Ge1 Ni1 Sb1 (space group Pbca) | r2SCAN+rVV10 | second-highest principal plasma energy divided by the highest 0.95 | solar absorptivity of a planar surface 39 % | light transmittance τv of a layer of thickness 10 nm under daylight illumination 10 % | quasi-static Q_LSPR (−ε1/ε2) at 633 nm 0.00 | reflectance (633 nm) 62 % | reflectance contrast between polarisations at 633 nm 5 points
ε1-copper germanide (space group Pmmn) | DFT-r2SCAN | second-highest principal plasma energy divided by the highest 0.91 | solar absorptivity of a planar surface 32 % | light transmittance τv of a layer of thickness 10 nm under daylight illumination 24 % | quasi-static Q_LSPR (−ε1/ε2) at 633 nm 0.06 | reflectance (633 nm) 50 % | reflectance contrast between polarisations at 633 nm 16 points
Si1 V2 (space group Pnma) | DFT-r2SCAN | second-highest principal plasma energy divided by the highest 0.84 | solar absorptivity of a planar surface 42 % | light transmittance τv of a layer of thickness 10 nm under daylight illumination 19 % | quasi-static Q_LSPR (−ε1/ε2) at 633 nm 0.00 | reflectance (633 nm) 57 % | reflectance contrast between polarisations at 633 nm 0 points
B4 Ca3 N3 Ni4 (space group I4/mmm) | DFT-r2SCAN | second-highest principal plasma energy divided by the highest 1 | solar absorptivity of a planar surface 52 % | light transmittance τv of a layer of thickness 10 nm under daylight illumination 34 % | quasi-static Q_LSPR (−ε1/ε2) at 633 nm 0.00 | reflectance (633 nm) 48 % | reflectance contrast between polarisations at 633 nm 6 points
Y3Co3Ga8 (space group Immm) | DFT-r2SCAN | second-highest principal plasma energy divided by the highest 0.65 | solar absorptivity of a planar surface 45 % | light transmittance τv of a layer of thickness 200 nm under daylight illumination 0.00 % | quasi-static Q_LSPR (−ε1/ε2) at 555 nm 0.00 | reflectance (555 nm) 53 % | reflectance contrast between polarisations at 555 nm 5 points
Ir1 La4 (space group I4_1/amd) | DFT-r2SCAN | second-highest principal plasma energy divided by the highest 1 | solar absorptivity of a planar surface 36 % | light transmittance τv of a layer of thickness 10 nm under daylight illumination 31 % | quasi-static Q_LSPR (−ε1/ε2) at 633 nm 0.62 | reflectance (633 nm) 67 % | reflectance contrast between polarisations at 633 nm 13 points
Pu2 Si3 (space group Cmcm) | DFT-r2SCAN | second-highest principal plasma energy divided by the highest 0.68 | solar absorptivity of a planar surface 47 % | light transmittance τv of a layer of thickness 200 nm under daylight illumination 0.00 % | quasi-static Q_LSPR (−ε1/ε2) at 555 nm 0.00 | reflectance (555 nm) 51 % | reflectance contrast between polarisations at 555 nm 6 points
Al8 Mn4 Th1 (space group I4/mmm) | DFT-r2SCAN | second-highest principal plasma energy divided by the highest 0.93 | solar absorptivity of a planar surface 40 % | light transmittance τv of a layer of thickness 200 nm under daylight illumination 0.00 % | quasi-static Q_LSPR (−ε1/ε2) at 555 nm 0.00 | reflectance (555 nm) 54 % | reflectance contrast between polarisations at 555 nm 2 points
B6 Nb2 Ti3 (space group Cmmm) | DFT-r2SCAN | second-highest principal plasma energy divided by the highest 0.70 | solar absorptivity of a planar surface 47 % | light transmittance τv of a layer of thickness 200 nm under daylight illumination 0.00 % | quasi-static Q_LSPR (−ε1/ε2) at 555 nm 0.00 | reflectance (555 nm) 48 % | reflectance contrast between polarisations at 555 nm 5 points
Cu3 H2 Sn3 Zr3 (space group P-62m) | DFT-r2SCAN | second-highest principal plasma energy divided by the highest 1 | solar absorptivity of a planar surface 47 % | light transmittance τv of a layer of thickness 10 nm under daylight illumination 22 % | quasi-static Q_LSPR (−ε1/ε2) at 633 nm 0.00 | reflectance (633 nm) 49 % | reflectance contrast between polarisations at 633 nm 2 points
Ga9 Ir3 Tm2 (space group Cmcm) | DFT-r2SCAN | second-highest principal plasma energy divided by the highest 0.99 | solar absorptivity of a planar surface 50 % | light transmittance τv of a layer of thickness 10 nm under daylight illumination 19 % | quasi-static Q_LSPR (−ε1/ε2) at 633 nm 0.00 | reflectance (633 nm) 49 % | reflectance contrast between polarisations at 633 nm 3 points
TbCu2Al3 (space group P6/mmm) | DFT-r2SCAN | second-highest principal plasma energy divided by the highest 1 | solar absorptivity of a planar surface 41 % | light transmittance τv of a layer of thickness 10 nm under daylight illumination 17 % | quasi-static Q_LSPR (−ε1/ε2) at 555 nm 0.01 | reflectance (555 nm) 58 % | reflectance contrast between polarisations at 555 nm 6 points
tetragonal Zr2Cu | DFT-r2SCAN | second-highest principal plasma energy divided by the highest 1 | solar absorptivity of a planar surface 39 % | light transmittance τv of a layer of thickness 10 nm under daylight illumination 18 % | quasi-static Q_LSPR (−ε1/ε2) at 350 nm 0.13 | reflectance (350 nm) 45 % | reflectance contrast between polarisations at 350 nm 7 points
Bi2 O1 Y2 (space group C2/m) | DFT-r2SCAN | second-highest principal plasma energy divided by the highest 0.90 | solar absorptivity of a planar surface 58 % | light transmittance τv of a layer of thickness 200 nm under daylight illumination 0.00 % | quasi-static Q_LSPR (−ε1/ε2) at 555 nm 0.00 | reflectance (555 nm) 41 % | reflectance contrast between polarisations at 555 nm 21 points
Ir1 Sc3 Zn2 (space group Cmmm) | DFT-r2SCAN | second-highest principal plasma energy divided by the highest 0.92 | solar absorptivity of a planar surface 46 % | light transmittance τv of a layer of thickness 10 nm under daylight illumination 31 % | quasi-static Q_LSPR (−ε1/ε2) at 633 nm 0.09 | reflectance (633 nm) 52 % | reflectance contrast between polarisations at 633 nm 8 points
B1 Sc4 Se3 (space group R-3m) | DFT-r2SCAN | second-highest principal plasma energy divided by the highest 1 | solar absorptivity of a planar surface 54 % | light transmittance τv of a layer of thickness 10 nm under daylight illumination 55 % | quasi-static Q_LSPR (−ε1/ε2) at 633 nm 0.28 | reflectance (633 nm) 46 % | reflectance contrast between polarisations at 633 nm 15 points
ordered HgTe0.8S0.2 (space group R3m) | r2SCAN+rVV10 (remark: only rough, in a semimetal) | second-highest principal plasma energy divided by the highest 1
A15 V3Co | DFT-r2SCAN | second-highest principal plasma energy divided by the highest 1 | solar absorptivity of a planar surface 31 % | light transmittance τv of a layer of thickness 10 nm under daylight illumination 10 % | quasi-static Q_LSPR (−ε1/ε2) at 633 nm 0.268 | reflectance (633 nm) 70 % | reflectance contrast between polarisations at 633 nm 0 points
Ge1 Hf3 (space group P4_2/n) | DFT-r2SCAN | second-highest principal plasma energy divided by the highest 0.51 | solar absorptivity of a planar surface 46 % | light transmittance τv of a layer of thickness 10 nm under daylight illumination 27 % | quasi-static Q_LSPR (−ε1/ε2) at 633 nm 0.00 | reflectance (633 nm) 52 % | reflectance contrast between polarisations at 633 nm 1 points
Nd3NiTe (space group P21/m) | DFT-r2SCAN | second-highest principal plasma energy divided by the highest 0.94 | solar absorptivity of a planar surface 47 % | light transmittance τv of a layer of thickness 10 nm under daylight illumination 35 % | quasi-static Q_LSPR (−ε1/ε2) at 633 nm 0.09 | reflectance (633 nm) 50 % | reflectance contrast between polarisations at 633 nm 7 points
YWC2 (space group Pnma) | DFT-r2SCAN | second-highest principal plasma energy divided by the highest 0.88 | solar absorptivity of a planar surface 50 % | light transmittance τv of a layer of thickness 10 nm under daylight illumination 27 % | quasi-static Q_LSPR (−ε1/ε2) at 633 nm 0.00 | reflectance (633 nm) 48 % | reflectance contrast between polarisations at 633 nm 6 points
In5 Rh2 (space group C2/m) | DFT-r2SCAN | second-highest principal plasma energy divided by the highest 0.79 | solar absorptivity of a planar surface 41 % | quasi-static Q_LSPR (−ε1/ε2) at 1064 nm 0.05 | reflectance (1064 nm) 63 % | reflectance contrast between polarisations at 1064 nm 7 points
Al4 Fe1 Mn1 (space group P4/mmm) | DFT-r2SCAN | second-highest principal plasma energy divided by the highest 1 | solar absorptivity of a planar surface 48 % | quasi-static Q_LSPR (−ε1/ε2) at 1064 nm 0.00 | reflectance (1064 nm) 53 % | reflectance contrast between polarisations at 1064 nm 6 points
Al1 Sc3 (space group P6_3/mmc) | DFT-r2SCAN | second-highest principal plasma energy divided by the highest 0.94 | solar absorptivity of a planar surface 46 % | light transmittance τv of a layer of thickness 10 nm under daylight illumination 33 % | quasi-static Q_LSPR (−ε1/ε2) at 633 nm 0.22 | reflectance (633 nm) 56 % | reflectance contrast between polarisations at 633 nm 0 points
As1 Bi3 In4 (space group P-43m), wavelength: 532, thickness: 10 | DFT-PBEsol (remark: only rough, in a semimetal) | second-highest principal plasma energy divided by the highest 1
iridium ditelluride (space group P-3m1) | DFT-r2SCAN | second-highest principal plasma energy divided by the highest 1 | solar absorptivity of a planar surface 46 % | light transmittance τv of a layer of thickness 10 nm under daylight illumination 28 % | quasi-static Q_LSPR (−ε1/ε2) at 633 nm 0.00 | reflectance (633 nm) 44 % | reflectance contrast between polarisations at 633 nm 5 points
Ga1 Nb1 Zn2 (space group P4/mmm) | r2SCAN+rVV10 | second-highest principal plasma energy divided by the highest 1 | solar absorptivity of a planar surface 52 % | light transmittance τv of a layer of thickness 200 nm under daylight illumination 0.00 % | quasi-static Q_LSPR (−ε1/ε2) at 555 nm 0.00 | reflectance (555 nm) 44 % | reflectance contrast between polarisations at 555 nm 3 points
Al2 Pd5 Y1 (space group I4/mmm) | DFT-r2SCAN | second-highest principal plasma energy divided by the highest 1 | solar absorptivity of a planar surface 46 % | light transmittance τv of a layer of thickness 10 nm under daylight illumination 26 % | quasi-static Q_LSPR (−ε1/ε2) at 633 nm 0.00 | reflectance (633 nm) 47 % | reflectance contrast between polarisations at 633 nm 3 points
Li1 Rh3 Tm2 (space group P-3m1) | DFT-r2SCAN | second-highest principal plasma energy divided by the highest 1 | solar absorptivity of a planar surface 38 % | light transmittance τv of a layer of thickness 200 nm under daylight illumination 0.00 % | quasi-static Q_LSPR (−ε1/ε2) at 555 nm 0.44 | reflectance (555 nm) 58 % | reflectance contrast between polarisations at 555 nm 0 points
ordered Hf0.25Ti0.75 (space group P6_3/mmc) | DFT-r2SCAN | second-highest principal plasma energy divided by the highest 1 | solar absorptivity of a planar surface 40 % | light transmittance τv of a layer of thickness 10 nm under daylight illumination 16 % | quasi-static Q_LSPR (−ε1/ε2) at 633 nm 0.00 | reflectance (633 nm) 59 % | reflectance contrast between polarisations at 633 nm 9 points
Ag1 Al2 Y1 (space group R-3m) | DFT-r2SCAN | second-highest principal plasma energy divided by the highest 1 | solar absorptivity of a planar surface 42 % | light transmittance τv of a layer of thickness 10 nm under daylight illumination 22 % | quasi-static Q_LSPR (−ε1/ε2) at 633 nm 0.00 | reflectance (633 nm) 52 % | reflectance contrast between polarisations at 633 nm 5 points
Ga9 Ni2 Tm3 (space group Immm) | DFT-r2SCAN | second-highest principal plasma energy divided by the highest 0.97 | solar absorptivity of a planar surface 42 % | light transmittance τv of a layer of thickness 10 nm under daylight illumination 18 % | quasi-static Q_LSPR (−ε1/ε2) at 800 nm 0.00 | reflectance (800 nm) 58 % | reflectance contrast between polarisations at 800 nm 17 points